Calculated properties

With r2SCAN, we obtain for Co1 Ge3 Ni12 (No. 123) (remark: the magnetic order is undecided) a net magnetic moment of 0.34 μB/atom.